Computed values

Sc2VN3 (10-10) (No. 164), 7.9 Å thick layer; DFT-LDA; E_vac − E_F 3.16 eV
Sn2HfGeN4 (No. 8), aluminum replacing germanium, 1 in every 4 substituted; SevenNet-l3i5 (machine-learned potential); substitutional energy -2.60 eV
InGaAlAs3 (Imm2), neutral Ga vacancy, 30-atom cell, from the pure elements; SevenNet-0+D3(BJ) (machine-learned potential); E_f 2.06 eV
In2AuSb3 (Imm2); r2SCAN+rVV10; theoretical band gap 0.00 eV
B-Ta2O5, nitrogen replacing oxygen (site 1 of 3), with 5% nitrogen; r2SCAN+rVV10; cell spin magnetic moment 1 Bohr magnetons; maximum site-projected spin moment 0.541 Bohr magnetons
Ta2WCN2 (Amm2); PET-OMAD-S (machine-learned potential); volume per atom 11.3 Å3/atom
Tl2O (No. 166), free-standing 2D crystal, 2 monolayers; optB86b-vdW; VBM depth below vacuum 4.89 eV
Ga3PAsSb (No. 156), zinc replacing gallium (next to 1 As and 3 Sb), 1 in every 12 substituted; GGA-PBE; mean density of states in a window of roughly ±0.4 eV centred on E_F 0.086 states/eV per atom